Computed values

| formula | symmetry | case | functional | calculated bandgap energy [eV] | expt. |
|---|---|---|---|---|---|
| RhPd | - | (11-20) film, about 10 Å thick, with Au for the outermost Pd | GGA-PBEsol | 0.0 | - |
| Cu2SiSe3 | Cmc21 | (100) face, 17.2 Å thick | HISS | 2.4 | - |
| B2 ScIr | Pm-3m | (110) surface, 9.0 Å film | LDA | 0.0 | - |
| SrLaGe4 (strontium lanthanum germanide) | I-4m2 | (100) face, 11.2 Å thick | HSE | 0.0 | - |
| B2 AuSc | - | (110) face, 4.7 Å thick | HSEsol | 0.0 | bulk AuSc (CsCl type, Pm-3m): band gap = 0 eV (a metal, no gap) |
| Zr3TaSe7Te | Cm | sheet, 2 layers | r2SCAN+rVV10 | 0.0 | - |
| Sc2InN (scandium indium nitride) | - | (10-10) thin film, thickness ≈ 14 Å, indices referred to the ordered cell | GGA-PBEsol | 0.0 | - |
| InSnTe (indium tin telluride) | R-3m | ultrathin sheet, 2L | r2SCAN+D3(BJ) | 0.5 | - |
| Cs2LiFeCl6 (cesium lithium iron chloride) | - | (110) thin film, thickness ≈ 14 Å, I substituted for the outermost Cl | HSE | 0.0 | - |
| W3S2Se4 | P-6m2 | - | MS-PBEl | 0.8 | - |
| Ti2Cr2C3N | R-3m | (11-20) surface, 7.3 Å film | HISS | 0.0 | - |
| CsK2At3 | P-3m1 | - | HSE | 3.9 | - |
| Fe5Ni4Ir2Ga | P1 | - | HSE | 0.0 | - |
| YZr4N4 (yttrium zirconium nitride) | I4/m | - | r²SCAN | 0.0 | - |
| ZnNbF6 (zinc niobium fluoride) | R-3 | - | r²SCAN | 0.0 | - |
| intermetallic CaPdIn2 | Cmcm | (001) face, 3.9 Å thick | HSE | 0.0 | - |